DFT results

GGA-PBE gives a (111) film of LiCd (about 8 Å thick) a calculated electronic band gap of 0.00 eV.
GGA-PBE gives the ordered Mg₀.₆Zn₀.₄O(100) surface [C2/m] (13.0 Å thick film) (remark: doubtful: it includes the strain energy of another functional's geometry) a surface energy σ of 2.51 J/m².
r²SCAN gives Ge substituting for N (next to 4 In) in In₂AlN₃ [P3m1] (8.33% Ge doping) a calculated HOMO-LUMO gap of 0.000 eV.
PET-OMAD-S (machine-learned potential) gives ordered PbS₀.₅Se₀.₅ [P4mm] an E_f of -0.53 eV per atom.
GGA-PBEsol predicts that the CuPt-ordered InP₀.₅As₀.₅(112̄0) surface (6.3 Å thick film) has a calculated lowest direct bandgap of 0.801 eV.
GGA-PBEsol gives TaVH [Cm] a frequency of the lowest Γ-point optical mode (negative values denote imaginary frequencies) of 185.3 1/cm.
GGA-PBEsol gives Mn substituting for Ti (15-fold site) in Ti₅Ge₃ [P6₃/mcm] (1 in every 20 substituted) a near-Fermi-level density of states (DOS, window half-width ≈ 0.4 eV) of 0.741 states/eV per atom, a DOS spin polarization near EF of 3.05 %, a net μ_spin per cell of 3.422 μB and a maximum atom-resolved spin moment of 2.985 μB.
PET-MAD-S 1.6 (machine-learned potential) gives the NbSiC₂(112̄0) surface [R3m] (8.0 Å thick film) a surface energy σ of 2.07 J/m².
LDA gives a neutral S vacancy defect (site 1 of 4) in HfSnS₄ [P3m1] (24-atom cell, chemical potentials of the pure elements) (remark: doubtful: it includes the strain energy of another functional's geometry) a defect formation energy of 1.86 eV.
GGA-PBEsol predicts that the (110) surface of MnCoPdNi [Pmm2] (4.2 Å film) has a calculated electronic band gap of 0.00 eV.
LDA gives a (111) slab of Ag₃In (~10 Å thick) a workfunction of 4.71 eV.
PET-OMat-S (machine-learned potential) predicts that the MnSiSb₂(112̄0) surface [P3m1] (4.0 Å thick film) has a surface energy σ of 0.43 J/m².